With HSE06-D3(BJ)//r2SCAN+rVV10, we obtain for the ligand transfer F* + SiCl4 → Cl* + SiFCl3, which hands Cl to a top Mg atom (originally bonded to 5 F) on (110) facet of MgF2 (periodic surface cell, 1.58 nm² in area) (remark: r2SCAN+rVV10 missed its lab check on barriers; a more strongly bound state lies off this path) a largest cumulative energy rise from any state to a later one on the reaction and desorption pathway of 0.71 eV.